Calculations on the reaction Al* + CO(g) → Al(CO)* at a top Al atom (originally bonded to 2 O and 2 F) on amorphous Al2O3 film surface carrying 7.2 fluorine atoms per nm² (1.11 nm² supercell) with rev-vdW-DF2//r2SCAN+rVV10 (remark: not checked against measurements; a state may be metastable; one patch of a glass that a learned potential made; the surface is metastable, as it has a lower form) yield a reaction energy of the ligand's uptake of -0.16 eV.
With rev-vdW-DF2, we obtain for RhCl(CO)2 on Rh(111) with 9.9 preadsorbed O atoms per nm² (supercell area of 1.01 nm²) (remark: the layer rearranges into a higher form than its reference, and a lower one may exist; the search may have missed a lower arrangement of the layer) a net Bader charge on the adsorbate of 0.28 e, a work function change on adsorption of -0.68 eV and a highest harmonic wavenumber of the adsorbate of 2079 cm-1.
Calculations on Ag at the Σ11 (113)[1-10] symmetric tilt grain boundary in fcc Ir (substituting for Ir 1.3 Å from the boundary plane, one solute atom per 0.86 nm²) with DFT-r2SCAN (remark: this method missed its lab check) yield a segregation energy from a substitutional site in bulk Ir (negative if bound) of -0.28 eV.
With PBE0-D3(BJ)//ωB97X-D3(BJ), we obtain for gaseous MoOF⁺ (triplet, cation of: fluorooxomolybdenum) (remark: the singlet is spin-contaminated, so the true gap is probably about twice this) an electronic energy of the singlet relative to the triplet of 0.31 eV.
Calculations on aluminum with 3 N(CH3)2 ligands on the Al/Ni-terminated NiAl(110) surface with detailed balance with unit sticking on r2SCAN+rVV10//rev-vdW-DF2 (remark: the same calculation in rev-vdW-DF2 missed its lab check on binding energies) yield a log10 of the desorption rate constant in s⁻¹ (200 °C) of -9.3, a log10 of the desorption rate constant in s⁻¹ (300 °C) of -4.3 and a log10 of the desorption rate constant in s⁻¹ (400 °C) of -0.9.
Calculations on an O atom (bonded to C) of intact adsorbed CO on (-111)-oriented monoclinic HfO2 after surface hydroxylation (2.3 × 10¹⁴ terminal and 2.3 × 10¹⁴ bridging OH groups/cm²) (adsorbate coverage of 0.76 per nm²) with HSE06 ΔSCF on r2SCAN+rVV10 geometries (remark: its lab check passed, but had no case like this; less sure, as electrons probably drifted into a level that the hole pulls down) yield a core-level O 1s binding energy (from the vacuum level of the adsorbate-free surface, calibrated to one measured line) of 540.78 eV and a core-level O 1s binding-energy shift (relative to the substrate's own line) of 5.59 eV.
Calculations on the metal with the most spin at an O vacancy (charge +1) in amorphous indium gallium zinc oxide with an atomic ratio of In:Ga:Zn = 3:1:2 with DFT-r2SCAN (remark: not checked against measurements; a learned potential made the glass; this method's Ga and In couplings were 30 to 70% too small in two measured radicals; the isotropic part lacks core polarization; such forms are almost never the stable ones; some sites may ionize in a larger cell; some sites aren't minima in HSE06) yield an isotropic ⁶⁹Ga hyperfine coupling (mean over 6 sites where that is Ga) of 1367 MHz, an isotropic ⁶⁹Ga hyperfine coupling (lowest of 6 sites where that is Ga) of 542 MHz, an isotropic ⁶⁹Ga hyperfine coupling (highest of 6 sites where that is Ga) of 2555 MHz and a scatter (1σ) of the isotropic ⁶⁹Ga hyperfine coupling (over 6 sites where that is Ga) of 708 MHz.
With transition-state theory on ωB97M-V//r2SCAN+rVV10 with a CCSD(T) cluster correction, we obtain for the etch step (*O)3Si(OH) + HCl(g) → (*O)3SiCl + H2O(g) (HCl replacing OH) on amorphous SiO2 with 4.1 OH per nm² (at a site where one Si atom starts bonded to O at 1.59, O at 1.61, O at 1.64, O at 1.65 Å, 1.45 nm² cell) (remark: r2SCAN+rVV10 missed its lab check on barriers; a lower path may exist; one patch of a glass that a learned potential made; one site of one small amorphous model; the surface is metastable, as it has a lower form) a log10 of the rate of crossing the barrier in s⁻¹ (from the gas at 1 Torr, per free site, 25 °C) of -16.5, a log10 of the rate of crossing the barrier in s⁻¹ (from the gas at 1 Torr, per free site, 250 °C) of -8.3, a log10 of the rate of crossing the barrier in s⁻¹ (from the gas at 1 Torr, per free site, 600 °C) of -3.9, a log10 of the rate constant of crossing the barrier in s⁻¹ (from the adsorbed state, 25 °C) of -12.5, a log10 of the rate constant of crossing the barrier in s⁻¹ (from the adsorbed state, 250 °C) of -1.7 and a log10 of the rate constant of crossing the barrier in s⁻¹ (from the adsorbed state, 600 °C) of 4.0.
Calculations on the gas-phase dissociation CFBrI → CBrI + F with ωB97M-V//ωB97X-D3(BJ) (remark: not checked against measurements) yield a bond dissociation energy at 0 K of 4.33 eV.
With harmonic transition-state theory on optB88-vdW//rev-vdW-DF2, we obtain for the dissociation of HCO* into CO* and H* on N-terminated ε-TaN(10-11) (remark: the same calculation in rev-vdW-DF2 missed its lab check on barriers; the saddle has no imaginary mode on a rigid slab; the barrier may be too low, as DFT didn't follow the whole path) a log10 of the forward rate constant in s⁻¹ (200 °C) of -0.2, a log10 of the forward rate constant in s⁻¹ (300 °C) of 2.3, a log10 of the forward rate constant in s⁻¹ (400 °C) of 4.1 and a log10 of the backward rate constant in s⁻¹ (300 °C, per site at unit coverages) of 5.4.
Calculations on the gas-phase ligand exchange HfCl4 + Al(CH3)3 → Hf(CH3)Cl3 + Al(CH3)2Cl with ωB97M-V//ωB97X-D3(BJ) (remark: not checked against measurements) yield a reaction enthalpy at 298 K of 10.5 kJ/mol, a Gibbs energy of reaction at 100 °C and 1 bar of 2.4 kJ/mol, a Gibbs energy of reaction at 200 °C and 1 bar of -0.1 kJ/mol, a Gibbs energy of reaction at 300 °C and 1 bar of -2.8 kJ/mol and a Gibbs energy of reaction at 400 °C and 1 bar of -5.5 kJ/mol.
Calculations on a Zn atom (neighbours O at 1.89, 1.94, 2.11 and 2.13 Å; nearest metal Ga at 2.73 Å; 3.78 Å from the defect) at an O vacancy (charge +2; the missing O was bonded to 2 Ga and 1 Zn; nearest metals Ga at 1.9 Å, Zn at 1.9 Å, Ga at 2.0 Å, Zn at 3.2 Å and Zn at 3.3 Å) in a-InGaZnO4 obtained at a quenching rate of 3 K ps⁻¹ with LAK on r2SCAN geometries (remark: such values missed their lab check; a learned potential made the glass) yield a quadrupole coupling C_Q of ⁶⁷Zn of -27.2 MHz and a field-gradient asymmetry η of 0.80.
With r2SCAN+rVV10, we obtain for a single In adatom on clean TiN(100) (without surface reaction) (remark: this method missed its lab check) a binding energy against the free atom (positive if bound) of 1.92 eV.
Calculations on a silicon–carbon divacancy (V_Si–V_C) in 3C-CSi (lowest-energy configuration for each charge state) with DFT-HSE06 (remark: not checked against measurements) yield a transition level above the valence band top at a hydrostatic volume change of -1.5% (0/-1) of 2.119 eV, a transition level above the valence band top at a hydrostatic volume change of +1.5% (0/-1) of 2.109 eV, a transition level above the valence band top at -2% biaxial strain in the (001) plane in the most favourable orientation (0/-1) of 1.943 eV, a transition level above the valence band top at +2% biaxial strain in the (001) plane in the most favourable orientation (0/-1) of 1.867 eV, a transition level above the valence band top at -1% strain under uniaxial stress along [110] in the most favourable orientation (0/-1) of 2.034 eV and a transition level above the valence band top at +1% strain under uniaxial stress along [110] in the most favourable orientation (0/-1) of 2.066 eV.
With transition-state theory on HSE06-D3(BJ)//r2SCAN+rVV10, we obtain for the reaction Si-H* + Si3H8 → Si-SiH2(SiH3)* + SiH4 on Si(100)-(2×1), with one H on each dimer atom (1.18 nm² cell, gas at 10 Pa) (remark: r2SCAN+rVV10 missed its lab check on sticking probabilities; with estimated vibrations) a log10 of the net rate per site in s⁻¹, ignoring competing reactions (150 °C) of -19.8, a log10 of the net rate per site in s⁻¹, ignoring competing reactions (250 °C) of -16.2, a log10 of the net rate per site in s⁻¹, ignoring competing reactions (350 °C) of -13.7 and a log10 of the net rate per site in s⁻¹, ignoring competing reactions (450 °C) of -11.9.
With transition-state theory on rev-vdW-DF2//r2SCAN+rVV10 (no better than guessing on published processes), we obtain for the initial uptake of tetrakis(dimethylamido)zirconium after the inhibitor (dimethylamino)trimethylsilane (100 Pa; a full layer wherever it stays) on bare TiN(100) versus hydroxylated monoclinic ZrO2(-111), with 4.5 bridging OH per nm² (gas-phase precursor at a pressure of 10 Pa) (remark: this method missed its lab check on sticking probabilities; first steps on ideal surfaces, not a film's selectivity; this approach missed its lab check on selectivity) a log10 of the uptake rate on TiN(100) over that on ZrO2 (150 °C) of 50.3.